DFT results

Within PET-MAD-S 1.6+D3(BJ) (machine-learned potential), α-hexaboron monoxide (under uniaxial strain of +0.8% in the [1-100] direction) is found to have an E(ε) − E(0) of 0.794 meV/atom and a uniaxial stress (+ tensile, − compressive) of 4.231 GPa.
Within WC, C2TaZr (Pmm2, No. 25) (+1% isotropic strain within the (010) plane) is found to have a mean density of states in a window of roughly ±0.2 eV centred on E_F of 0.699 states/eV per atom and a ⟨v_F⟩ of 3.069 10⁵ m/s.
Within DFT (PBEsol), Br2CsIPb (P4/mmm, No. 123) (uniaxially strained by +1.6% along [110], zero transverse strain) is found to have an E(ε) − E(0) of 1.051 meV/atom and a uniaxial stress (+ tensile, − compressive) of 0.509 GPa.
S2SeSn2Te (P3m1, No. 156) was studied in PBE+D3(BJ), where its unit-cell parameter a equals 3.805 Å, its unit-cell parameter c equals 11.96 Å, its D_calc equals 5.629 g/cc and its average nearest-neighbor distance ⟨d_NN⟩ equals 2.695 Å.
Within PET-MAD-S 1.6 (machine-learned potential), Ge2N8Si3Sn (Pm, No. 6) ((010) biaxial strain, ε_∥ = +2.4%, ε_⊥ = 0) is found to have an E(ε) − E(0) of 18.09 meV/atom and an average in-plane normal stress (+ tensile, − compressive) of 9.854 GPa.
Within SevenNet-l3i5 (machine-learned potential), B2GaN2P (P3m1, No. 156) is found to have a formation energy per atom of -0.26 eV per atom.
Within optB88-vdW, C4TaZr3 (Pm-3m, No. 221) is found to have a mean density of states in a window of roughly ±0.2 eV centred on E_F of 0.205 states/eV per atom.
AlAs2Ga2Sb (Cm, No. 8) (-1% isotropic strain within the (001) plane) was studied in HSE06@PBE, where its computed E_g^dir equals 1.300 eV.
Within PET-OMat-S (machine-learned potential), Hg2La (P6/mmm, No. 191) ((0001) biaxial strain, ε_∥ = -3%, ε_⊥ = 0) is found to have an E(ε) − E(0) of 24.20 meV/atom and an average in-plane normal stress (+ tensile, − compressive) of -5.211 GPa.
InGaAsSb (Pmm2) (at 4.5 GPa) was studied in PET-OMat-S (machine-learned potential), where its cell volume per atom equals 27.5 Å³ per atom.
Within PBE+U, Ba2CrGaO5 (Imma, No. 74) is found to have a unit-cell parameter a of 5.858 Å, a b of 15.27 Å and a unit-cell parameter c of 5.990 Å.
theta-Al2O3 (C2/m) (-3% biaxial strain in the (001) plane) was studied in DFT (r2SCAN), where its electron band mass equals 0.42 m_e.
Within DFT (PBE), Al3As2Sb (I-4m2, No. 119) is found to have a hole effective mass m_h* harmonically averaged over directions of 0.214 m_e.
alpha-yttrium trialuminide was studied in PET-MAD-S 1.6 (machine-learned potential), where its cell volume per atom equals 19.6 Å³ per atom.
HfTiO4 (P2/c) was studied in hybrid DFT (HSE06), where its computed E_g^dir equals 4.752 eV.
Al2Sb3Sc (P-6m2, No. 187) was studied in MACE-MPA-0 (machine-learned potential), where its lowest zone-centre optic mode frequency (negative when imaginary) equals 62.71 cm⁻¹.